Simulation summary

Compound  Space group  Method  Mass per unit volume [g/cm3]  Energy relative to competing phases [meV/atom]  DOS at EF [per eV per atom]
Pr2Rh3Ge  R-3m  r²SCAN+rVV10  9.90  -1  0.52